Simulation summary

RPBE//r2SCAN+rVV10 predicts that the reaction Zr(hfac)2* + 2 F* → Zr vacancy + ZrF2(hfac)2(g) at a top Zr atom (originally bonded to 6 F) on ZrF<sub>4</sub> (β polymorph), (-111) surface (periodic surface cell, 1.80 nm² in area) (remark: not checked against measurements) has a desorption energy of the etch product of -0.73 eV. ωB97M-V//r2SCAN+rVV10 gives the reaction ZnCl* + F* → Zn vacancy + ZnFCl(g) at a top Zn atom (originally bonded to 5 F) on (110) facet of ZnF<sub>2</sub> (periodic surface cell, 1.65 nm² in area) (remark: not checked against measurements) a desorption energy of the etch product of 3.45 eV. RPBE//r2SCAN+rVV10 gives the reaction Zn(HCOO)2* → Zn vacancy + Zn(HCOO)2(g) at a top Zn atom (originally bonded to 4 Cl) on δ-ZnCl2(100) (1.82 nm² cell) (remark: not checked against measurements) a desorption energy of the etch product of 1.28 eV. r2SCAN+rVV10 predicts that the reaction LaH3* → La vacancy + LaH3(g) at a top La atom (originally bonded to 9 F) on (0001) facet of LaF<sub>3</sub> (periodic surface cell, 1.33 nm² in area) (remark: not checked against measurements) has a desorption energy of the etch product of 6.78 eV. r2SCAN+rVV10 gives the reaction Cu(py)2* + 2 Cl* → Cu vacancy + CuCl2(py)2(g) (py = pyridine) at a top Cu atom (originally bonded to 4 Cl) on (001) facet of CuCl<sub>2</sub> (periodic surface cell, 1.67 nm² in area) (remark: not checked against measurements; a lower magnetic state may exist; a state may be metastable) a desorption energy of the etch product of 2.30 eV. rev-vdW-DF2//r2SCAN+rVV10 gives the reaction Hf(NH2)* + 3 F* → Hf vacancy + HfF3(NH2)(g) at a top Hf atom (originally bonded to already come out onto the surface, 6.3 Å from its site, and has 6 F) on fluorinated monoclinic HfO2(-111), with 18.3 F per nm² (in a rebuilt form of the surface, 1.31 nm² cell) (remark: not checked against measurements; the surface has many rebuilt forms, and lower ones may exist; the surface is metastable, as it has a lower form) a desorption energy of the etch product of 2.54 eV. rev-vdW-DF2//r2SCAN+rVV10 gives the reaction AlH* + 2 F* → Al vacancy + AlHF2(g) at a top Al atom (originally bonded to 4 F and 2 O) on AlOF in the amorphous phase (restructured surface, 1.39 nm² supercell) (remark: not checked against measurements; one site of one small amorphous model) a desorption energy of the etch product of 4.33 eV. HSE06-D3(BJ)//r2SCAN+rVV10 gives the reaction Zr(THF)* + 4 F* → Zr vacancy + ZrF4(THF)(g) at a top Zr atom (originally bonded to already come out onto the surface, 6.4 Å from its site, and has 6 F) on fluorinated m-ZrO<sub>2</sub>(-111), F areal density 18.0 × 10¹⁴ cm⁻² (restructured surface, 1.33 nm² supercell) (remark: not checked against measurements; includes a rearrangement of the surface; the surface has many rebuilt forms, and lower ones may exist; the surface is metastable, as it has a lower form) a desorption energy of the etch product of 3.11 eV. HSE06-D3(BJ)//r2SCAN+rVV10 gives the reaction Cu(hfac)2* + 2 H* (on O) → Cu vacancy holding 2 H + Cu(hfac)2(g) at a top Cu atom (originally bonded to 3 O) on clean CuO(111) slab (periodic surface cell, 1.39 nm² in area) (remark: not checked against measurements; a state may be metastable; another spin state is close in energy; crowded by its periodic images; r2SCAN+rVV10 distorts this crystal's cell) a desorption energy of the etch product of 2.19 eV. RPBE//r2SCAN+rVV10 predicts that the reaction Hf(acac)* + 3 F* → Hf vacancy + HfF3(acac)(g) at a top Hf atom (originally bonded to 6 F) on (100) facet of HfF<sub>4</sub> (periodic surface cell, 1.52 nm² in area) (remark: not checked against measurements) has a desorption energy of the etch product of 0.94 eV. rev-vdW-DF2//r2SCAN+rVV10 predicts that the reaction Cu(CH3COO)* → Cu vacancy + Cu(CH3COO)(g) at a top Cu atom (originally bonded to 3 Cl) on (110) facet of CuCl (periodic surface cell, 1.60 nm² in area) (remark: not checked against measurements; the whole slab distorted, so it may not be the real surface) has a desorption energy of the etch product of 2.90 eV. HSE06-D3(BJ)//r2SCAN+rVV10 gives the reaction YCl2* + F* → Y vacancy + YFCl2(g) at a top Y atom (originally bonded to 8 F) on (010) facet of YF<sub>3</sub> (periodic surface cell, 1.66 nm² in area) (remark: not checked against measurements) a desorption energy of the etch product of 5.90 eV. HSE06-D3(BJ)//r2SCAN+rVV10 gives the reaction Zr(CH3)3* + F* → Zr vacancy + ZrF(CH3)3(g) at a top Zr atom (originally bonded to already come out onto the surface, 6.4 Å from its site, and has 6 F) on fluorinated monoclinic ZrO2(-111), with 18.0 F per nm² (in a rebuilt form of the surface, 1.33 nm² cell) (remark: not checked against measurements; the surface has many rebuilt forms, and lower ones may exist; the surface is metastable, as it has a lower form) a desorption energy of the etch product of 2.09 eV. rev-vdW-DF2//r2SCAN+rVV10 gives the reaction La(THF)* + 3 Cl* → La vacancy + LaCl3(THF)(g) at a top La atom (originally bonded to 8 Cl) on (10-10) facet of LaCl<sub>3</sub> (periodic surface cell, 1.96 nm² in area) (remark: not checked against measurements) a desorption energy of the etch product of 4.39 eV. ωB97M-V//r2SCAN+rVV10 gives the reaction Mg(TMEDA)* + 2 Cl* → Mg vacancy + MgCl2(TMEDA)(g) (TMEDA = tetramethylethylenediamine) at a top Mg atom (originally bonded to 5 Cl) on (10-14) facet of MgCl<sub>2</sub> (periodic surface cell, 1.56 nm² in area) (remark: not checked against measurements) a desorption energy of the etch product of 2.79 eV. HSE06-D3(BJ)//r2SCAN+rVV10 gives the reaction Co(NH3)2* + 2 Cl* → Co vacancy + CoCl2(NH3)2(g) at a top Co atom (originally bonded to 5 Cl) on (10-14) facet of CoCl<sub>2</sub> (periodic surface cell, 1.49 nm² in area) (remark: not checked against measurements; another spin state is close in energy) a desorption energy of the etch product of 2.52 eV. rev-vdW-DF2//r2SCAN+rVV10 gives the reaction Al(acac)* + 2 F* → Al vacancy + AlF2(acac)(g) at a top Al atom (originally bonded to 5 F) on surface site with coordination number 5 on α-AlF<sub>3</sub>(01-12) (periodic surface cell, 1.92 nm² in area) (remark: not checked against measurements) a desorption energy of the etch product of 4.74 eV. ωB97M-V//r2SCAN+rVV10 gives the reaction Al(PMe3)* + 3 F* → Al vacancy + AlF3(PMe3)(g) at a top Al atom (originally bonded to 2 O and 2 F) on amorphous Al2O3 with 7.2 F per nm² (1.11 nm² cell) (remark: not checked against measurements; one patch of a glass that a learned potential made; the surface is metastable, as it has a lower form) a desorption energy of the etch product of 3.22 eV. ωB97M-V//r2SCAN+rVV10 predicts that the reaction In(OCH3)2* + F* → In vacancy + InF(OCH3)2(g) at a top In atom (originally bonded to 6 F) on (01-12) facet of InF<sub>3</sub> (periodic surface cell, 1.17 nm² in area) (remark: not checked against measurements) has a desorption energy of the etch product of 5.23 eV. rev-vdW-DF2//r2SCAN+rVV10 gives the reaction Ir(hfac)2* → Ir(hfac)2(g) at the added Ir atom (originally bonded to 3 Ir) on Ir(111) with an adatom (1.59 nm² cell) (remark: not checked against measurements) a desorption energy of the etch product of 3.74 eV. RPBE//r2SCAN+rVV10 predicts that the reaction Ga(HCOO)2* + F* → Ga vacancy + GaF(HCOO)2(g) at a top Ga atom (originally bonded to 5 F) on GaF<sub>3</sub>(01-12) (5-fold-coordinated site) (periodic surface cell, 2.01 nm² in area) (remark: not checked against measurements; a state may be metastable) has a desorption energy of the etch product of 2.03 eV. RPBE//r2SCAN+rVV10 predicts that the reaction Ga(CF3COO)3* + 3 H* (on O) → Ga vacancy holding 3 H + Ga(CF3COO)3(g) at a top Ga atom (originally bonded to 3 O) on clean (010)-oriented β-Ga<sub>2</sub>O<sub>3</sub> slab (periodic surface cell, 1.37 nm² in area) (remark: not checked against measurements; a state may be metastable; crowded by its periodic images; the surface is metastable, as it has a lower form) has a desorption energy of the etch product of 2.07 eV. ωB97M-V//r2SCAN+rVV10 predicts that the reaction CaBr* + F* → Ca vacancy + CaFBr(g) at a top Ca atom (originally bonded to 7 F) on CaF2(111) (1.52 nm² cell) (remark: not checked against measurements) has a desorption energy of the etch product of 6.51 eV. HSE06-D3(BJ)//r2SCAN+rVV10 predicts that the reaction In(OCH3)3* + 3 H* (on O) → In vacancy holding 3 H + In(OCH3)3(g) at a top In atom (originally bonded to 5 O) on clean bixbyite In<sub>2</sub>O<sub>3</sub>(111) (periodic surface cell, 1.78 nm² in area) (remark: not checked against measurements; a state may be metastable) has a desorption energy of the etch product of 4.76 eV.